DFT results

According to DFT (r2SCAN), a neutral missing O atom in NaScHfO4 (space group Pmc2_1) has a change of the net moment by a vacancy of 0.00 μB. At the DFT (r2SCAN) level, a neutral missing N atom in LaTaON2 (lanthanum tantalum oxynitride) (space group Fmmm) shows a change of the net moment by a vacancy of 0.98 μB. According to DFT (r2SCAN), a neutral Co vacancy in FeCo5 (space group Cmmm) has a change of the net moment by a vacancy of -1.43 μB. At the r²SCAN+rVV10 level, a neutral Al vacancy in AlGeTe (space group R-3m) shows a change of the net moment by a vacancy of 0.00 μB. According to DFT (r2SCAN), a neutral missing O atom in Sr2RhHfO6 (space group P2_1/c) has a change of the net moment by a vacancy of -2.02 μB. At the DFT (r2SCAN) level, a neutral missing O atom in Bi2WO6 (bismuth tungsten oxide) (space group Pca2_1) shows a change of the net moment by a vacancy of 0.00 μB. According to r²SCAN+rVV10, a neutral missing Ca atom in Cs2CaBr4 (space group I4/mmm) has a change of the net moment by a vacancy of 0.00 μB. At the DFT (r2SCAN) level, a neutral missing Ca atom in CaAg9Al2 (space group I4_1/amd) shows a change of the net moment by a vacancy of 0.00 μB. At the r²SCAN+rVV10 level, a neutral missing Se atom in Ba4In2Te2Se5 (space group P4/mbm) shows a change of the net moment by a vacancy of 0.00 μB. According to DFT (r2SCAN), a neutral missing Y atom in Y12Co5Ga (space group Immm) has a change of the net moment by a vacancy of 0.51 μB. According to DFT (r2SCAN), a neutral missing Sc atom in Sc5Co2In4 (space group Pbam) has a change of the net moment by a vacancy of 0.99 μB. At the r²SCAN+rVV10 level, a neutral missing Al atom in zinc-blende aluminium antimonide shows a change of the net moment by a vacancy of 1.07 μB.